First-principles data

| Compound | Case | Method | Remark | Magnetic moment of the Mn solute [μB] |
|---|---|---|---|---|
| Mn at the Σ7 (321)[-111] symmetric tilt grain boundary in fcc Cu | substituting for Cu, 4.18 solute atoms per nm² | DFT-LDA | the solute changed the boundary's structure | 3.69 |